{"compound": "Na3Fe2S4", "space_group": "#62", "method": "DFT (r2SCAN)", "nearest neighbours (Fe–S) [Å]": 2.27, "nearest neighbours (Na–S) [Å]": 2.81}
{"compound": "Ba2AuGaN", "space_group": "#11", "method": "r2SCAN+rVV10", "nearest neighbours (Ga–N) [Å]": 1.88, "nearest neighbours (Au–Ga) [Å]": 2.61, "nearest neighbours (Ba–N) [Å]": 2.66}
{"compound": "Ti3FeCo2", "space_group": "P4/mmm", "method": "DFT (r2SCAN)", "nearest neighbours (Ti–Fe) [Å]": 2.57, "nearest neighbours (Ti–Co) [Å]": 2.58}
{"compound": "CoReF6", "space_group": "#148", "method": "r2SCAN+U", "nearest neighbours (Re–F) [Å]": 1.96, "nearest neighbours (Co–F) [Å]": 2.03}
{"compound": "UP2O8Cl", "space_group": "#12", "method": "DFT (r2SCAN)", "nearest neighbours (P–O) [Å]": 1.52, "nearest neighbours (O–Cl) [Å]": 1.94, "nearest neighbours (U–O) [Å]": 2.14}
{"compound": "Hg2In2ZrCl6", "space_group": "#12", "method": "r2SCAN+rVV10", "nearest neighbours (Zr–Cl) [Å]": 2.46, "nearest neighbours (In–Cl) [Å]": 2.94, "nearest neighbours (Hg–In) [Å]": 3.37}
{"compound": "MnPd6In", "space_group": "#123", "method": "DFT (r2SCAN)", "nearest neighbours (Mn–Pd) [Å]": 2.75, "nearest neighbours (Pd–Pd) [Å]": 2.75, "nearest neighbours (Pd–In) [Å]": 2.79}
{"compound": "FePtCu2", "space_group": "#139", "method": "DFT (r2SCAN)", "nearest neighbours (Cu–Cu) [Å]": 2.59, "nearest neighbours (Fe–Pt) [Å]": 2.59}
{"compound": "Bi3CrSe6", "space_group": "#11", "method": "r2SCAN+rVV10", "nearest neighbours (Cr–Se) [Å]": 2.49, "nearest neighbours (Bi–Se) [Å]": 2.73}
{"compound": "Na2PbTcCl8", "space_group": "#10", "method": "r2SCAN+rVV10", "nearest neighbours (Tc–Cl) [Å]": 2.36, "nearest neighbours (Na–Cl) [Å]": 2.67, "nearest neighbours (Pb–Cl) [Å]": 2.74}
{"compound": "SrAg2PbCl8", "space_group": "#2", "method": "r2SCAN+rVV10", "nearest neighbours (Ag–Cl) [Å]": 2.45, "nearest neighbours (Pb–Cl) [Å]": 3.00, "nearest neighbours (Sr–Cl) [Å]": 3.00}
{"compound": "CaYbInSe4", "space_group": "#62", "method": "r2SCAN+rVV10", "nearest neighbours (In–Se) [Å]": 2.55, "nearest neighbours (Yb–Se) [Å]": 2.84, "nearest neighbours (Ca–Se) [Å]": 2.91}
{"compound": "YRhAu2", "space_group": "#139", "method": "DFT (r2SCAN)", "nearest neighbours (Au–Au) [Å]": 2.83, "nearest neighbours (Y–Rh) [Å]": 2.83}
{"compound": "Ca2Pd7GaP3", "space_group": "#119", "method": "DFT (r2SCAN)", "nearest neighbours (Pd–P) [Å]": 2.31, "nearest neighbours (Pd–Ga) [Å]": 2.73, "nearest neighbours (Pd–Pd) [Å]": 2.73, "nearest neighbours (Ca–P) [Å]": 3.04}
{"compound": "Li2PtAu5", "space_group": "I4/mmm", "method": "DFT (r2SCAN)", "nearest neighbours (Au–Au) [Å]": 2.82, "nearest neighbours (Li–Au) [Å]": 2.82, "nearest neighbours (Pt–Au) [Å]": 2.82}
{"compound": "Ba5BiI5", "space_group": "C2/m", "method": "r2SCAN+rVV10", "nearest neighbours (Ba–Bi) [Å]": 3.37, "nearest neighbours (Ba–I) [Å]": 3.44}
{"compound": "Ti12NiAl3", "space_group": "#123", "method": "DFT (r2SCAN)", "nearest neighbours (Ti–Ni) [Å]": 2.77, "nearest neighbours (Ti–Ti) [Å]": 2.77, "nearest neighbours (Ti–Al) [Å]": 2.84}
{"compound": "Li2Cu2UTe4", "space_group": "#12", "method": "r2SCAN+rVV10", "nearest neighbours (Cu–Te) [Å]": 2.63, "nearest neighbours (Li–Cu) [Å]": 2.81, "nearest neighbours (U–Te) [Å]": 3.04}
{"compound": "ScPdAuSn", "space_group": "F-43m", "method": "DFT (r2SCAN)", "nearest neighbours (Pd–Sn) [Å]": 2.88, "nearest neighbours (Sc–Au) [Å]": 2.88, "nearest neighbours (Sc–Pd) [Å]": 2.88}
{"compound": "Y3ZnAl3Ge2", "space_group": "P-62m", "method": "DFT (r2SCAN)", "nearest neighbours (Zn–Al) [Å]": 2.67, "nearest neighbours (Al–Ge) [Å]": 2.75, "nearest neighbours (Y–Zn) [Å]": 2.83}
{"compound": "Au4Ge", "space_group": "#125", "method": "DFT (r2SCAN)", "nearest neighbours (Au–Ge) [Å]": 2.67}
{"compound": "UNiAs2", "space_group": "P4/nmm", "method": "DFT (r2SCAN)", "nearest neighbours (Ni–As) [Å]": 2.40, "nearest neighbours (As–As) [Å]": 2.80, "nearest neighbours (U–As) [Å]": 2.98}
{"compound": "CaYPd4In2", "space_group": "P-6m2", "method": "DFT (r2SCAN)", "nearest neighbours (Pd–In) [Å]": 2.74, "nearest neighbours (Y–Pd) [Å]": 2.93, "nearest neighbours (Ca–Pd) [Å]": 3.03}
{"compound": "Ti2PdZn8", "space_group": "C2/m", "method": "DFT (r2SCAN)", "nearest neighbours (Zn–Zn) [Å]": 2.56, "nearest neighbours (Pd–Zn) [Å]": 2.65, "nearest neighbours (Ti–Zn) [Å]": 2.71}